Y3AsO6 in R-3 by r²SCAN → Voigt–Reuss–Hill shear modulus 59.23 GPa, E_VRH 156.8 GPa, elastic stiffness constant C11 243.7 GPa, elastic stiffness constant C12 96.10 GPa, elastic stiffness constant C13 116.2 GPa
Ti₄RuFe₃ in I4/mmm, #139, I4/mmm order with 50% unlike pairs by PET-OMat-S (machine-learned potential) → Voigt–Reuss–Hill shear modulus 92.39 GPa, E_VRH 237.2 GPa, highest zone-center phonon frequency of the computed cell 363.2 1/cm, configurational energy (P4/mmm ordering taken as zero) 4.225 meV/atom, isotropic Poisson ratio (VRH) 0.284, aggregate compressional wave velocity V_P 6.549 km/s
Cr2Co3 in I4/mmm by SevenNet-l3i5 (machine-learned potential) → Voigt–Reuss–Hill shear modulus 87.66 GPa, E_VRH 237.4 GPa, elastic stiffness constant C11 370.1 GPa, elastic stiffness constant C12 164.3 GPa, elastic stiffness constant C13 260.4 GPa, elastic stiffness constant C33 379.0 GPa
ScRhGaAl₄ in P4/mmm, #123 by PET-OMat-S (machine-learned potential) → Voigt–Reuss–Hill shear modulus 58.27 GPa, E_VRH 145.6 GPa, elastic stiffness constant C11 192.1 GPa, elastic stiffness constant C12 35.77 GPa, elastic stiffness constant C13 62.32 GPa, elastic stiffness constant C33 165.5 GPa
Zr₅SnSi₂ in I4/mcm, #140 by PET-OMat-S (machine-learned potential) → Voigt–Reuss–Hill shear modulus 57.87 GPa, E_VRH 147.3 GPa, elastic stiffness constant C11 217.7 GPa, elastic stiffness constant C12 59.83 GPa, elastic stiffness constant C13 74.79 GPa, elastic stiffness constant C33 136.6 GPa
HfH2Se2 in C2/m by r²SCAN+D3(BJ) → Voigt–Reuss–Hill shear modulus 12.79 GPa, E_VRH 30.72 GPa, isotropic Poisson ratio (VRH) 0.201
SrGeF6 in R-3m by PET-MAD-S 1.6 (machine-learned potential) → Voigt–Reuss–Hill shear modulus 25.94 GPa, E_VRH 68.84 GPa, elastic stiffness constant C11 94.32 GPa, elastic stiffness constant C12 59.71 GPa, elastic stiffness constant C13 36.32 GPa, elastic stiffness constant C33 146.1 GPa
Mg₆O₅Se in C2/m, #12 by MACE-MPA-0 (machine-learned potential) → Voigt–Reuss–Hill shear modulus 61.55 GPa, E_VRH 156.1 GPa, isotropic Poisson ratio (VRH) 0.268, aggregate compressional wave velocity V_P 7.262 km/s, isotropic aggregate V_S 4.087 km/s, elastic Debye temperature θ_D 600.7 K
ZrTaW in Imma, #74 by PET-OMAD-S (machine-learned potential) → Voigt–Reuss–Hill shear modulus 44.54 GPa, E_VRH 122.8 GPa, isotropic Poisson ratio (VRH) 0.379, aggregate compressional wave velocity V_P 4.141 km/s, isotropic aggregate V_S 1.826 km/s, elastic Debye temperature θ_D 230.4 K
NbCrPt6 in P4/mmm by MACE-MPA-0 (machine-learned potential) → Voigt–Reuss–Hill shear modulus 98.26 GPa, E_VRH 259.6 GPa, elastic stiffness constant C11 351.4 GPa, elastic stiffness constant C12 186.9 GPa, elastic stiffness constant C13 189.3 GPa, elastic stiffness constant C33 340.2 GPa
Y₂SSe₂ in R3m, #160, on the lattice of Bi2SSe2 by r²SCAN+D3(BJ) → Voigt–Reuss–Hill shear modulus 14.33 GPa, E_VRH 36.08 GPa, elastic stiffness constant C11 90.09 GPa, elastic stiffness constant C12 24.40 GPa, elastic stiffness constant C13 6.86 GPa
Rb3K2LiSb2 in R-3m by GGA-PBEsol → Voigt–Reuss–Hill shear modulus 6.13 GPa, E_VRH 15.90 GPa, elastic stiffness constant C11 27.84 GPa, elastic stiffness constant C12 10.02 GPa, elastic stiffness constant C13 2.64 GPa
IrNiZn6 in Pmm2 by MACE-MPA-0 (machine-learned potential) → Voigt–Reuss–Hill shear modulus 40.40 GPa, E_VRH 108.9 GPa, isotropic Poisson ratio (VRH) 0.348, aggregate compressional wave velocity V_P 4.205 km/s, isotropic aggregate V_S 2.033 km/s, elastic Debye temperature θ_D 284.6 K
Cs₂Eu₂AsSb in P4mm, #99 by r²SCAN → Voigt–Reuss–Hill shear modulus 8.00 GPa, E_VRH 20.81 GPa, elastic stiffness constant C11 32.80 GPa, elastic stiffness constant C12 6.22 GPa, elastic stiffness constant C13 12.50 GPa, elastic stiffness constant C33 28.44 GPa
InB₃AsSb₃ in Amm2, #38 by MACE-MPA-0 (machine-learned potential) → Voigt–Reuss–Hill shear modulus 28.20 GPa, E_VRH 75.63 GPa, isotropic Poisson ratio (VRH) 0.341, empirically estimated Vickers hardness 4.258 GPa, aggregate compressional wave velocity V_P 4.465 km/s, isotropic aggregate V_S 2.193 km/s
CS₂ (carbon bisulfide) in P4₂/mnm, #136 by rVV10 → Voigt–Reuss–Hill shear modulus 1.79 GPa, E_VRH 4.97 GPa, elastic stiffness constant C11 7.87 GPa, elastic stiffness constant C12 7.40 GPa, elastic stiffness constant C13 6.76 GPa